{"formula": "orthorhombic Ba5Ag2Sn", "sg": "Fmmm", "xc": "r2SCAN", "average DOS within approximately ±0.4 eV of the Fermi level [states/eV per atom]": 0.882}
{"formula": "monoclinic Ge7Si", "sg": "Pm", "xc": "HISS", "calculated largest eigenvalue gap in the neighborhood of the Fermi level [eV]": 0.823, "calculated occupied-unoccupied gap [eV]": 0.823}
{"formula": "monoclinic RbNaCdO2(001) surface", "sg": "C2/c", "case": "film 9.6 angstroms in thickness", "xc": "r2SCAN", "ionization energy [eV]": 3.62}
{"formula": "tetragonal Zr2ZnIn", "sg": "I4/mmm", "xc": "r2SCAN+SOC", "calculated E_gap [eV]": 0.00}
{"formula": "tetragonal Zr5Ru4Ni(110) surface", "sg": "P4/mmm", "case": "film 9.1 angstroms in thickness", "xc": "HSE12s", "average DOS within approximately ±0.2 eV of the Fermi level [states/eV per atom]": 0.618}
{"formula": "rhombohedral La2Ir3Ga", "sg": "R-3m", "case": "neutral V_La, 24-atom supercell", "xc": "rev-vdW-DF2", "average DOS within approximately ±0.4 eV of the Fermi level [states/eV per atom]": 0.590}
{"formula": "orthorhombic In2AlSb3(010) surface", "sg": "Imm2", "case": "film 6.8 angstroms in thickness", "xc": "HSE06", "calculated E_gap [eV]": 0.73}
{"formula": "Cr2AlB2 MAB phase(100) surface", "case": "film 7.3 angstroms in thickness", "xc": "PBEsol", "net magnetic moment μ [μ_B/atom]": 0.32}
{"formula": "monoclinic Hf3Zr2S6Se4", "sg": "Cm", "xc": "r2SCAN+D3(BJ)", "mean separation ⟨d⟩ between zirconium and its 6 closest neighbors [Å]": 2.622}
{"formula": "monoclinic Pt4SSe6Te", "sg": "Cm", "xc": "LDA", "remark": "doubtful", "average DOS within approximately ±0.4 eV of the Fermi level [states/eV per atom]": 0.262}
{"formula": "monoclinic Pt2Pd3Zn2(100) surface", "sg": "C2/m", "case": "film 8.7 angstroms in thickness", "xc": "HSE06", "average DOS within approximately ±0.2 eV of the Fermi level [states/eV per atom]": 0.530}
{"formula": "TaPtS2Se2", "case": "Cl_Se (next to 2 Pt and 1 Ta) in a sheet, 25% Cl doping", "xc": "LDA", "average DOS within approximately ±0.4 eV of the Fermi level [states/eV per atom]": 0.362}